DFT results

Task: estimate the DFT-LDA result for Bi2LaLiO7 in I-4m2, No. 119 (strained +3.6% in shear between [100] and [001]).
Answer: average nearest-neighbor distance ⟨d_NN⟩ 2.116 Å, minimum first-shell distance around La 2.577 Å and maximum distance from La to its first-shell neighbors 2.869 Å